When EtOH adsorbed on bare NiAl(110) (associative (non-dissociative) adsorption at 1.08 nm⁻²) is calculated with r2SCAN+rVV10, the d_min(O_ads-Al_surf) is 1.98 Å and the largest change in C-O bond length on adsorption is 0.034 Å.